With AM05, we obtain for InPS [P2_1/m, #11] a V/N of 20.3 Å³ per atom.
With DFT-PBEsol, we obtain for Ca2Rh2Ag [C2/m, #12] a V/N of 20.5 Å³ per atom.